- WB4 (R-3m), (01-12) surface: r2SCAN+rVV10 surface energy 3.12 J/m2
- ThIr₂As(010) (Cmcm, #63): r²SCAN (remark: on the Th side of (010), C next to Th, H to Ir and Th) barrier to splitting gaseous CH4 in r2SCAN 0.72 eV, barrier to splitting adsorbed CH4 in r2SCAN 0.89 eV, transition-state energy for splitting CH4 in r2SCAN 0.72 eV